With r²SCAN+rVV10, we obtain for one He atom in amorphous SiOCN (hydrogen content 11 at.%, cell composition Si$_{40}$O$_{40}$N$_{18}$C$_{10}$H$_{14}$) (at one cell's lowest site, centred 3.01 Å from the nearest atom of the undisturbed glass, closest contact He to H 3.01 Å, at rest) (remark: the glass is a bond-switching model) a Bader charge of He of -0.01 e, a largest displacement of an atom of the glass of 0.01 Å and a strain energy of the glass of 0.00 eV.
With r²SCAN+rVV10, we obtain for one He atom in amorphous Si3N4 (at one cell's bottleneck, in a ring of 5 Si and 5 N atoms, centred 1.91 Å from the nearest atom of the undisturbed glass, closest contact He to N 2.10 Å, at the transition state) (remark: a learned potential made the glass) a Bader charge of He of -0.06 e, a largest displacement of an atom of the glass of 0.20 Å and a strain energy of the glass of 0.24 eV.
With r²SCAN+rVV10, we obtain for one He atom in amorphous GeS2 (at one cell's bottleneck, centred 2.25 Å from the nearest atom of the undisturbed glass, closest contact He to S 2.66 Å, at the transition state) (remark: a learned potential made the glass) a Bader charge of He of -0.03 e, a largest displacement of an atom of the glass of 0.46 Å and a strain energy of the glass of 0.12 eV.
With r²SCAN+rVV10, we obtain for one He atom in phosphosilicate glass with one P to eight Si (modelled as Si32P4O74) (at one cell's bottleneck, in a ring of 5 Si, 1 P and 6 O atoms, centred 2.12 Å from the nearest atom of the undisturbed glass, closest contact He to O 2.33 Å, at the transition state) (remark: the glass is a bond-switching model) a Bader charge of He of -0.02 e, a largest displacement of an atom of the glass of 0.27 Å and a strain energy of the glass of 0.06 eV.
With r2SCAN meta-GGA, we obtain for a He interstitial (He$_{i}$) in Rh (No. 225) (most stable site, He next to 6 Rh) a Bader charge of He of -0.10 e and a Bader volume of He of 3.1 Å³.
With r²SCAN+rVV10, we obtain for one He atom in amorphous HfAl2O5 (at one cell's bottleneck, in a ring of 4 Al, 2 Hf and 6 O atoms, centred 1.83 Å from the nearest atom of the undisturbed glass, closest contact He to O 2.07 Å, at the transition state) (remark: a learned potential made the glass) a Bader charge of He of -0.04 e, a largest displacement of an atom of the glass of 0.45 Å and a strain energy of the glass of 0.31 eV.
Calculations on one He atom in a-SiCN:H with 39 at.% H (modeled as Si$_{36}$N$_{22}$C$_{28}$H$_{54}$) (at one cell's lowest site, centred 2.45 Å from the nearest atom of the undisturbed glass, closest contact He to H 2.53 Å, at rest) with r²SCAN+rVV10 (remark: the glass is a bond-switching model) yield a Bader charge of He of -0.01 e, a largest displacement of an atom of the glass of 0.11 Å and a strain energy of the glass of 0.00 eV.
With r²SCAN+rVV10, we obtain for one He atom in ZrSiO$_{4}$ in the amorphous state (at one cell's lowest site, centred 2.86 Å from the nearest atom of the undisturbed glass, closest contact He to O 2.87 Å, at rest) (remark: a learned potential made the glass) a Bader charge of He of -0.01 e, a largest displacement of an atom of the glass of 0.01 Å and a strain energy of the glass of 0.00 eV.
With r²SCAN+rVV10, we obtain for one He atom in fluorosilicate glass (SiOF) with 7% F (modelled as Si36F8O68) (at one cell's bottleneck, in a ring of 9 Si and 9 O atoms, centred 1.73 Å from the nearest atom of the undisturbed glass, closest contact He to F 2.23 Å, at the transition state) (remark: the glass is a bond-switching model) a Bader charge of He of -0.01 e, a largest displacement of an atom of the glass of 0.56 Å and a strain energy of the glass of 0.12 eV.
With r2SCAN meta-GGA, we obtain for He trapped at a vacancy of Si in NiSi (Pnma) (He next to 6 Ni and 4 Si) a Bader charge of He of -0.09 e and a Bader volume of He of 5.5 Å³.
Calculations on one He atom in Si$_{2}$N$_{2}$O in the amorphous state (at one cell's lowest site, centred 2.48 Å from the nearest atom of the undisturbed glass, closest contact He to O 2.50 Å, at rest) with r²SCAN+rVV10 (remark: a learned potential made the glass) yield a Bader charge of He of -0.02 e, a largest displacement of an atom of the glass of 0.03 Å and a strain energy of the glass of 0.01 eV.
With r²SCAN+rVV10, we obtain for one He atom in amorphous ZrO2 (at one cell's bottleneck, in a ring of 4 Zr and 4 O atoms, centred 1.54 Å from the nearest atom of the undisturbed glass, closest contact He to O 1.93 Å, at the transition state) (remark: a learned potential made the glass; bonds of the glass change) a Bader charge of He of -0.06 e, a largest displacement of an atom of the glass of 0.43 Å and a strain energy of the glass of 0.64 eV.
With r²SCAN+rVV10, we obtain for one He atom in amorphous SiO2 of ordinary density, built by bond switching (at one cell's lowest site, centred 3.21 Å from the nearest atom of the undisturbed glass, closest contact He to O 3.21 Å, at rest) (remark: the glass is a bond-switching model) a Bader charge of He of 0.00 e, a largest displacement of an atom of the glass of 0.02 Å and a strain energy of the glass of 0.00 eV.
With r2SCAN meta-GGA, we obtain for the bound He–vacancy pair, with the vacancy on the Ti site, in TiSi$_{2}$ (No. 70) (He next to 10 Si and 4 Ti) a Bader charge of He of -0.11 e and a Bader volume of He of 5.4 Å³.
With r²SCAN+rVV10, we obtain for one He atom in Si$_{4}$O$_{5}$N$_{2}$ in the amorphous state (at one cell's bottleneck, in a ring of 7 Si, 1 N and 6 O atoms, centred 1.94 Å from the nearest atom of the undisturbed glass, closest contact He to O 2.20 Å, at the transition state) (remark: a learned potential made the glass) a Bader charge of He of -0.03 e, a largest displacement of an atom of the glass of 0.27 Å and a strain energy of the glass of 0.14 eV.
Calculations on one He atom in amorphous Al2SiO5 (at one cell's lowest site, centred 2.62 Å from the nearest atom of the undisturbed glass, closest contact He to O 2.64 Å, at rest) with r²SCAN+rVV10 (remark: a learned potential made the glass) yield a Bader charge of He of -0.02 e, a largest displacement of an atom of the glass of 0.03 Å and a strain energy of the glass of 0.00 eV.
Calculations on one He atom in Si$_{30}$C$_{10}$O$_{55}$H$_{30}$ supercell representing OSG (SiCOH) with 1 terminal methyl per 3 Si (at one cell's bottleneck, in a ring of 11 Si and 11 O atoms, centred 1.78 Å from the nearest atom of the undisturbed glass, closest contact He to H 2.09 Å, at the transition state) with r²SCAN+rVV10 (remark: the glass is a bond-switching model) yield a Bader charge of He of -0.02 e, a largest displacement of an atom of the glass of 0.36 Å and a strain energy of the glass of 0.06 eV.
With r²SCAN+rVV10, we obtain for one He atom in Nb$_{2}$O$_{5}$ in the amorphous state (at one cell's bottleneck, in a ring of 5 Nb and 5 O atoms, centred 2.15 Å from the nearest atom of the undisturbed glass, closest contact He to O 2.26 Å, at the transition state) (remark: a learned potential made the glass) a Bader charge of He of -0.02 e, a largest displacement of an atom of the glass of 0.16 Å and a strain energy of the glass of 0.05 eV.
Calculations on one He atom in Ga$_{2}$O$_{3}$ in the amorphous state (at one cell's lowest site, centred 2.44 Å from the nearest atom of the undisturbed glass, closest contact He to Ga 2.46 Å, at rest) with r²SCAN+rVV10 (remark: a learned potential made the glass) yield a Bader charge of He of -0.03 e, a largest displacement of an atom of the glass of 0.25 Å and a strain energy of the glass of 0.01 eV.
Calculations on a He interstitial (He$_{i}$) in Al$_{2}$Cu (No. 140) (most stable site, He next to 2 Al, host Al displaced off the lattice sites) with r2SCAN meta-GGA yield a Bader charge of He of -0.15 e and a Bader volume of He of 5.9 Å³.